Simulation summary

aq. HO2⁻ oxidation of Si(SiH3)(OH)F-SiH3 (Si-Si bond, Si cluster model), multistep oxidation in 1 M etchant with 3 extra explicit solvent waters; DLPNO-CCSD(T)/CBS//B3LYP-D4 plus ωB97M-V/SMD solvation (remark: this method missed its lab check); Gibbs free energy of the reactant complex relative to the separated reactants at 25 °C -25.5 kJ mol⁻¹; first transition-state Gibbs energy referenced to infinitely separated reactants (silicon–oxygen bond formation and 2 hydrogen transfers, 25 °C) 25.7 kJ mol⁻¹; ΔG of the adduct intermediate with respect to the separate reactants at 25 °C -27.8 kJ mol⁻¹; relative Gibbs energy of TS2 at 25 °C (forming Si–O, breaking Si–Si and O–O, separated reactants = 0) -16.6 kJ mol⁻¹; ΔG_PC relative to isolated reactants (T = 25 °C) -578.0 kJ mol⁻¹
bare W(110), ordered monolayer of the carboxylic acid C7H6O2 (R-COOH → RCOO* + ½ H2, R = phenyl), 3.54 molecules per nm², 1 per cell; rev-vdW-DF2 (remark: not checked against measurements; a carboxylate has bent over, and binds through its carbon too); ΔE_rxn per molecule (vs uncoated surface + gas, negative if favourable) -2.57 eV; monolayer formation energy per unit area from the uncoated surface and the gas (negative if favourable) -9.1 eV/nm²
amorphous multicomponent oxide with In, Ga and Zn cations in a mole ratio of 3:1:2, Ga atom (bonded to 4 O; to 5 O without the defect; 2.28 Å from the defect) at an O vacancy holding two H (charge 0; as two H on metals; the missing O was bonded to 2 In, 1 Ga and 1 Zn; nearest metals In at 2.1 Å, In at 2.1 Å, Ga at 2.3 Å, Zn at 2.8 Å and Ga at 3.3 Å); HSE06 on r²SCAN geometries (remark: such values missed their lab check; a learned potential made the glass; includes a lasting rearrangement of the glass); ⁷¹Ga C_Q 15.3 MHz
polar Pca2₁ ZrO2 with cation-site fractions of 12.5% Y and 12.5% Ta, fully relaxed at zero stress, one Zr24Y4Ta4O64 special quasirandom structure, uniform switching path that exchanges the polar and spacer layers; r2SCAN meta-GGA (remark: the same calculation in r2SCAN+rVV10 missed its lab check; another path to the same state is lower; real films switch at far lower fields); intrinsic E_c from the steepest slope of the path (forward) 8.3 MV/cm; ideal coercive field from the steepest point of the switching energy profile, backward 9.9 MV/cm
wet-etch step in which aqueous OH⁻ breaks the Si-H bond of SiGe (modeled as the cluster Si(GeH3)F2-H), 3 additional explicit water molecules, 1 M etchant, associative mechanism; ωB97M-V/SMD//B3LYP-D4 (remark: this method missed its lab check; another path, with a much lower barrier, may be taken instead); Gibbs free energy of activation ΔG‡ at 25 °C for the greatest climb from the reactants or any previously reached minimum 75.5 kJ mol⁻¹; log10 of the per-bond transition state theory rate in s⁻¹ at 25 °C in 1 M etchant -0.4
dissociative electron attachment to gas-phase CoCl2(NH2) forming NH2⁻ and CoCl2; r²SCAN-D4//ωB97X-D3(BJ) (remark: not checked against measurements); thermochemical reaction threshold ΔE(0 K) 1.40 eV
free-standing (100) slab of tetragonal (P42/nmc) Hf0.5Zr0.5O2 with 8 cation layers, indexed with a = 3.6 Å, b = 3.6 Å, c = 5.2 Å, alternating Hf/Zr layers, coverage of 5 H2O per 37 Å² surface cell on each side; r²SCAN+rVV10 (remark: not checked against measurements; some molecules are loosely bound and turn easily; sensitive to the arrangement of H); avg. O bond length (O CN = 3, lower-E_vac side) 2.11 angstrom; mean Bader charge on O atoms coordinated by 3 cations on the lower-vacuum-level face -1.32 e; average bond length d of OH with 1 cation neighbor on the lower-vacuum-level side 2.06 angstrom; average Bader charge of OH bonded to 1 cation on the surface with the lower vacuum level -0.69 e; mean length of the bonds from μ_2-OH to cations on the lower-vacuum-level face 2.21 angstrom; ⟨q_Bader⟩ for OH coordinated by 2 cations on the lower-E_vac surface -0.70 e
substitutional O_N in the a-HfO2-based stack between TaN(001) electrodes, O excess 4.8 nm⁻², in the electrode, 4.4 Å from interface 1, coordinated by 6 Ta, 8.0×10¹³ cm⁻²; DFT (PBEsol) (remark: one site in one model); Bader effective charge of the O atom (negative = electrons gained) -1.37 e
the gas-phase reaction [Pb(NH2)2]2 → 2 Pb(NH2)2; a collision-limit estimate on r²SCAN-D4//PBE0-D3(BJ) (remark: not checked against measurements); log10 k_∞ (s⁻¹), upper bound, 200 °C 2.9; log10 k_∞ (s⁻¹), upper bound, 300 °C 5.8; log10 k_∞ (s⁻¹), upper bound, 400 °C 7.9
dissociation of adsorbed C2H2 into adsorbed CHC and an adsorbed H atom on Si-terminated IrSi(011) (axes b < a < c); rev-vdW-DF2; length of the breaking C-H bond in the transition state 1.62 angstrom; magnitude of the imaginary frequency at the transition state in the rigid-slab approximation 746 1/cm; net adsorbate charge at the transition state from Bader analysis -0.94 e; ΔZPE‡ (forward) -0.17 eV
oxygen vacancy near the a-Al2O3/a-In3GaZn2O8 interface, a-Al2O3 side, 0.4 Å from interface 1, site with 3 Al nearest neighbors; TASK (remark: one site in one model; one charge is only metastable; not converged with the cell's size; a lower structure may be missing; the same calculation in HSE06 missed its lab check); thermodynamic charge-state transition energy (+2/+1) measured from the valence band top of amorphous In3GaZn2O8 4.54 eV; thermodynamic charge-state transition energy (+2/0) measured from the valence band top of amorphous In3GaZn2O8 3.31 eV
the gas-phase ion-pair formation e⁻ + Cu(acac)(NH3) → Cu(NH3)⁺ + acac⁻ + e⁻, acac: acetylacetonato; B2GP-PLYP-D3(BJ)//ωB97X-D3(BJ) (remark: not checked against measurements); thermochemical reaction threshold ΔE(0 K) 7.19 eV
β-trisilicon tetranitride, magnesium–vacancy complex (MgSi–VN), charge -1, Cs symmetry, local vibrational mode: the 2nd highest of 2, mostly of atoms other than the defect's Mg; PBEsol at r²SCAN's lattice (remark: may lie within the host's longitudinal optical band); ω_harm 1163 1/cm
Tc + Tc system (two neutral atoms in free space), lowest electronic state identified; scalar-relativistic r²SCAN; energy of the next electron configuration found above the lowest at 1.5 Å separation 0.46 eV; energy of the next electron configuration found above the lowest at 1.6 Å separation 0.51 eV; energy of the next electron configuration found above the lowest at 1.8 Å separation 0.49 eV; energy of the next electron configuration found above the lowest at 2 Å separation 0.17 eV
the reaction SiH3SiHSiH3* → SiH3SiH* + SiH3* on Si-terminated hexagonal MoSi2(10-11); harmonic transition-state theory on r²SCAN+rVV10//rev-vdW-DF2 (remark: the same calculation in rev-vdW-DF2 missed its lab check on barriers; a lower path, on which other bonds change too, may exist; the barrier may be far too high, as the path may not begin at the reactant's lowest pose); log10 of the forward rate coefficient in s⁻¹ at 200 °C 6.6; log10 of the forward rate coefficient in s⁻¹ at 300 °C 7.6; log10 of the forward rate coefficient in s⁻¹ at 400 °C 8.2
wurtzite GaN alloyed with Zn and Ti at 16.7% and 16.7% of the cation sites, respectively, zero stress, one Ga32Zn8Ti8N48 special quasirandom structure (SQS); HSE06 hybrid DFT (remark: not checked against measurements); lattice constant a 3.218 angstrom; cell length c 5.187 angstrom